WTe2 (tungsten ditelluride), 2D sheet by DFT (PBE) → VBM depth below vacuum 4.65 eV
CaCeCuO4 (space group #39), +1% biaxial strain in the (001) plane, other dimensions held by DFT-LDA → computed electronic band gap 0.00 eV
Sr3Ti2PbO9 (space group #123) by DFT (PBE) → ρ 5.879 g/cm³, ⟨dNN⟩ 2.145 angstrom, unit-cell parameter a 4.064 angstrom, c lattice constant 12.14 angstrom, average distance from the Pb site to its 6 nearest neighbors 2.093 angstrom
HfZrTiN3 (space group #156), -3% biaxial strain in the (0001) plane by MS2 (remark: doubtful: the k-mesh, or the interpolation on it, may be too coarse) → N(E) within ~0.2 eV of EF 0.323 states/eV per atom
MoSSe, 2D sheet, +3% biaxial strain in its plane by SCAN → VBM depth below vacuum 5.73 eV
KF (space group Fm-3m) by GW (G₀W₀@PBE) → computed direct band gap 9.789 eV; vs experiment: band gap = 11.0 eV
ordered In0.5Ga0.5S (space group #187) by PBE+D3 → computed electronic band gap 0.92 eV
MgZnO2 (space group Cm) by DFT (PBE) → volume per atom 12.3 Å^3/atom
InB4Sb5 (space group R3m) by r2SCAN meta-GGA → ρ 5.857 g/cm³, ⟨dNN⟩ 2.334 angstrom, unit-cell parameter a 3.639 angstrom, c lattice constant 56.86 angstrom, average distance from the B site to its 4 nearest neighbors 2.257 angstrom
SrPbCrNbO6 (space group #216) by DFT (PBEsol) → largest local magnetic moment (spin contribution) 2.542 μ_B
BaHg (space group Pm-3m), on the lattice of SrHg by DFT (PBEsol) → N(E) within ~0.2 eV of EF 0.626 states/eV per atom, mean Fermi velocity ⟨vF⟩ 7.516 10⁵ m/s, directionally averaged bare plasma frequency 5.698 eV, orientation-averaged ρλ product 12.07 10⁻¹⁶ Ω m²
ordered Ta1.6Nb0.4C (space group #12), +1.5% uniaxial strain along [100] by DFT (PBEsol) → unit-cell parameter a 19.16 angstrom, b-axis length 3.095 angstrom, c lattice constant 7.250 angstrom, ρ 13.62 g/cm³, ⟨dNN⟩ 2.175 angstrom, shortest center-to-vertex distance in the Ta coordination polyhedron 2.171 angstrom
ordered Sn0.3125Ge0.0625Si0.625 (space group #3), +2% biaxial strain in the (100) plane, other dimensions held by HSE06 hybrid DFT → computed electronic band gap 0.44 eV
ZrPtS4 (space group P2/m), +1.6% biaxial strain in the (100) plane, other dimensions held by r²SCAN+D3(BJ)-ATM → computed electronic band gap 0.95 eV
MgLaYO4 (space group I4mm), at 6 GPa by MS2 → computed electronic band gap 2.96 eV
ordered PbZr0.5Ti0.5O3 (space group #25) by PW91 → volume per atom 14.3 Å^3/atom